Simulation summary

Formula, Case, Functional, Remark, Result
CH3CH(CH3)NC(CH3)NC(CH2)CH3 adspecies on the Al termination of CuAl2(001) (theta phase), -, rev-vdW-DF2, -, "Bader net charge Q_ads -2.44 e; ΔWF on adsorption, 1.83 nm² per adsorbate -0.52 eV; highest harmonic wavenumber of the adsorbate 3042 cm-1"
adsorbed TMA on the clean RuAl (110) facet, "molecular adsorption, coverage 1.00 nm⁻²", r²SCAN+rVV10, some Bader basins are ill defined, sum of the net atomic Bader charges over the adsorbate 0.33 e